Simulation summary

## K2SnSeTe (P21/m)
GGA-PBEsol results
remark: doubtful
total (electronic + ionic) dielectric constant: 13.6

## Hg6SeS5 (P1)
evGW0@PBEsol results
theoretical E_gap: 2.12 eV

## Rb2LiIrBr6 (P-3m1, No. 164)
PET-OMAD-S (machine-learned potential) results
heat of formation: -1.26 eV atom⁻¹

## NbRu5 (P-62m, No. 189)
PET-OMAD-S (machine-learned potential) results
mean atomic volume: 14.0 A^3/atom